DFT results

We ran PBEsol on Ga at the Si position (Ga(Si)) in wadsleyite (Mg2SiO4) (1 in 4) and found that its net spin moment of the cell is 1 μB and its largest spin moment on one atom is 0.319 μB.
When the (101) surface of Mg2Au2Ag (space group P4/mbm, #127) (11.9 Å film) is calculated with PBEsol, the work function is 3.84 eV.
We ran PBEsol on a neutral P vacancy (V(P)) (next to 4 Ga) in In2Ga3P3S3 (space group Pm, #6) (33-atom cell, from the pure elements) and found that its formation energy is 3.30 eV.
We ran PBEsol on the (010) surface of Sc6Te2Se (space group C2/m, #12) (5.7 Å film) and found that its surface energy is 1.21 J/m².
When the (11-20) surface of B3P2As (space group P3m1, #156) (9.8 Å film) is calculated with SCAN, the ionization potential is 5.64 eV.
We ran HSE06 on Ti4MnAu3 (space group P4/mmm, #123) and found that its density of states within about 0.4 eV of the Fermi level is 0.435 states/eV per atom.
We ran HSE06 on I at the Te position (I(Te)) in Ag2ZnGeTe4 (space group I-42m, #121) (1 in 16) (remark: doubtful: it includes the strain energy of another functional's geometry) and found that its substitution energy is 0.29 eV.
When K2CdGeSeS3 (space group Cm, #8) is calculated with r2SCAN, the mean electron effective mass is 0.56 electron masses.
We ran PBEsol on BaMnN3 (space group Cmcm) (remark: without LO-TO splitting) and found that its highest zone-center phonon frequency is 1365 cm⁻¹.
We ran AM05 on C at the P position (C(P)) (site 3 of 6) in In5Al2NP6 (space group P1, #1) (1 in 12) and found that its computed widest gap near the Fermi level is 0.278 eV and its computed gap between filled and empty levels is 0.000 eV.
We ran SevenNet-0 (machine-learned potential) on a neutral Pd vacancy (V(Pd)) (site 2 of 3) in Ca2Pd3Sb4 (space group I4/mmm, #139) (36-atom cell, from the pure elements) and found that its formation energy is 0.82 eV.
When the (010) surface of CsLiCdO2 (space group P-1, #2) (5.6 Å film) is calculated with r2SCAN, the electron affinity is 1.93 eV.
We ran PBEsol on a (010) slab of ZrRuIn (about 12 Å thick ({001} on the underlying tetragonal axes), with Cd for the outermost In) and found that its computed band gap is 0.00 eV.
When a neutral Y-on-Co antisite in YTaCo4B4 (space group P4/mmm) (40-atom cell) is calculated with r2SCAN+rVV10, the density of states within about 0.4 eV of the Fermi level is 0.522 states/eV per atom.
When the (010) surface of ZnTiO3 (space group Cmc2_1, #36) (6.8 Å film) is calculated with SevenNet-l3i5 (machine-learned potential), the surface energy is 0.32 J/m².
We ran r2SCAN on Ca2Pd2Cu (space group C2/m, #12) and found that its density of states within about 0.4 eV of the Fermi level is 0.337 states/eV per atom.
We ran r2SCAN on the (11-20) surface of AgCu3Al2 (space group P3m1, #156) (5.5 Å film) (remark: doubtful: the cells may differ in a second way, such as a distortion that only some of them made, so their differences needn't come from the stated change) and found that its density of states within about 0.2 eV of the Fermi level is 0.321 states/eV per atom.
We ran HSE06 on Zn at the In position (Zn(In)) in In2AlBSb4 (space group Pmm2, #25) (1 in 8) and found that its computed widest gap near the Fermi level is 0.222 eV and its computed gap between filled and empty levels is 0.000 eV.
When K4Ag2SbBi (space group Amm2) is calculated with DD-PBE0, the computed widest gap near the Fermi level is 1.735 eV and the computed gap between filled and empty levels is 1.735 eV.
When a sheet of TaW2S4Se2 (space group Cm) (1 layer) is calculated with SCAN+rVV10, the density of states within about 0.2 eV of the Fermi level is 0.333 states/eV per atom.
We ran rSCAN on the (100) surface of Na3BrI2 (space group Immm) (11.0 Å film) (remark: doubtful: it includes the strain energy of another functional's geometry) and found that its surface energy is 0.25 J/m².
We ran TASK on Ac4Ag4O4SeS3 (space group I4mm, #107) and found that its hole mass (harmonic mean over directions) is 0.669 m_e.
When the (11-20) surface of Ta2NbVN4 (space group P-6m2, #187) (5.8 Å film) is calculated with PBEsol (remark: doubtful), the surface energy is 3.21 J/m².
We ran MACE-MPA-0 (machine-learned potential) on Sn4SeS4 (space group I4/m, #87) and found that its bulk modulus is 48 GPa.